Computed values

C in place of O near the interface of amorphous SiO2 atop amorphous InGaZnO4 in model 2, 4.0 Å from interface 1 on the amorphous InGaZnO4 side by DFT-r2SCAN (remark: one site in one model; a metastable level in HSE06; the glass itself may hold the carrier; includes a wider rearrangement of the stack; the same calculation in HSE06 missed its lab check) → (+2/+1) charge transition level above the a-InGaZnO4 VBM 1.28 eV, (0/-1) charge transition level above the a-InGaZnO4 VBM 1.48 eV
defect complex of an oxygen vacancy and an added sulfur atom near the a-Al2O3/a-InGaZnO4 heterointerface, 2.4 Å from interface 1 on the amorphous InGaZnO4 side by HISS (remark: one site in one model; a metastable level in HSE06; the glass itself may hold the carrier; includes a wider rearrangement of the stack; the same calculation in HSE06 missed its lab check) → (+3/+2) charge transition level above the a-InGaZnO4 VBM 0.95 eV, (+2/+1) charge transition level above the a-InGaZnO4 VBM 3.28 eV
near-interfacial V_O in an amorphous HfO2/InGaZnO4 bilayer, both layers amorphous, 1.0 Å from interface 1 on the amorphous InGaZnO4 side by HISS (remark: one site in one model; a metastable level in HSE06; the glass itself may hold the carrier; the same calculation in HSE06 missed its lab check) → (+1/0) charge transition level above the a-InGaZnO4 VBM 3.21 eV